Within r2SCAN+rVV10//rev-vdW-DF2, an adlayer of CH3 on Mo(321) (1.11 nm² cell) is found to have an E_ads per adsorbate at 10.8 nm⁻² (average, negative = bound) of -2.13 eV.
Within r2SCAN+rVV10//rev-vdW-DF2, 1,3-CHD/Rh(111) (1.01 nm² cell, chd: 1,3-cyclohexadiene) (remark: not checked against measurements; at best metastable in rev-vdW-DF2; a forced packing, past saturation; the slab's lower magnetic state isn't used) is found to have an E_ads per adsorbate at 5.0 nm⁻² (average, negative = bound) of -0.39 eV.
the ruthenium (0001) surface with adsorbed NO (1.02 nm² surface supercell) was studied in rev-vdW-DF2 (remark: lies above a mixture of thinner and denser layers in rev-vdW-DF2), where its E_ads per adsorbate at 5.9 nm⁻² (average, negative = bound) equals -2.68 eV.
the iridium (111) surface with adsorbed PF3 (1.03 nm² surface supercell) was studied in optB88-vdW//rev-vdW-DF2, where its E_ads per adsorbate at 6.8 nm⁻² (average, negative = bound) equals -1.25 eV.
Within r2SCAN+rVV10//rev-vdW-DF2, NO-covered Co/Si-terminated CoSi2(110) (1.21 nm² surface supercell) (remark: not checked against measurements; the surface itself rearranges) is found to have an E_ads per adsorbate at 10.7 nm⁻² (average, negative = bound) of -2.03 eV and an E_ads per adsorbate at 11.5 nm⁻² (average, negative = bound) of -1.86 eV.